Simulation summary

| compound | system | functional | remark | Bader charge on Co in the ground state [e] | q<sub>Bader</sub>(Co) with the core hole (hole charge included) [e] |
|---|---|---|---|---|---|
| bare CoSi2(111), ending in a Si-Co-Si trilayer | surface Co atom (bonded to 7 Si, and to Mo of the adsorbate; 0.2 Å below the adsorbate-free surface's top heavy atom) beside reacted MoF6 (split into F4Mo (on Co and Si) and 2 × F (on Si)), coverage 0.91 per nm² | r2SCAN on r2SCAN+rVV10 geometries | other products may be lower | -1.06 | -0.80 |